First-principles data

With EV93, we obtain for Sr4ZnO5 in I4 a CBM effective mass of 0.44 m0. Calculations on BeHgGe2P4 in Aem2 with GGA-PBEsol yield a cell volume per atom of 19.6 A^3/atom.